Computed values

| Formula | Symmetry | System | Theory | Result |
|---|---|---|---|---|
| CoNi2Si6 | Immm | +2.25% biaxial strain in the (001) plane | PBEsol | density of states within about 0.2 eV of the Fermi energy 0.170 states/eV per atom; strain energy E_s 12.88 meV atom⁻¹; ⟨σ_∥⟩ (tension positive) 6.847 GPa |
| Ag3In2Sn | P4/mmm | - | PBEsol | density of states within about 0.2 eV of the Fermi energy 0.380 states/eV per atom |
| Co3Fe2Ni | Pmm2 | - | PBE | density of states within about 0.2 eV of the Fermi energy 1.028 states/eV per atom; electron spin polarization in an energy window around E_F -64.03 %; largest single-site spin moment (m_max) 2.532 Bohr magnetons |
| Hf2NbN3 | P-3m1 | fixed Hf2ZrN3 cell | revPBE | density of states within about 0.2 eV of the Fermi energy 0.341 states/eV per atom |
| Fe7Ni | Im-3m | uniaxial ε_[110] = +3%, ε_⊥ = 0 | PBE | density of states within about 0.2 eV of the Fermi energy 0.889 states/eV per atom; electron spin polarization in an energy window around E_F -33.02 %; largest single-site spin moment (m_max) 2.624 Bohr magnetons; strain energy E_s 7.392 meV atom⁻¹; stress along the uniaxial loading direction (positive for tension) 7.294 GPa |
| Pb2SrInO6 | Fm-3m | - | revPBE | density of states within about 0.2 eV of the Fermi energy 1.437 states/eV per atom |
| Be2Ir4GaAl | R-3m | - | LDA | density of states within about 0.2 eV of the Fermi energy 0.279 states/eV per atom |
| CoNi2Cu4 | Imm2 | - | PBE | density of states within about 0.2 eV of the Fermi energy 1.047 states/eV per atom; electron spin polarization in an energy window around E_F -59.04 %; largest single-site spin moment (m_max) 1.622 Bohr magnetons |